Calculated properties

PBEsol predicts that CdSiP2 in I-42d (remark: without LO-TO splitting) has a highest phonon wavenumber at q = 0 (without LO–TO splitting) of 476 cm-1.

PET-OMAD-S (machine-learned potential) gives orthorhombic Mo2Ru2CN in Imm2 (remark: without LO-TO splitting) a highest phonon wavenumber at q = 0 (without LO–TO splitting) of 620 cm-1.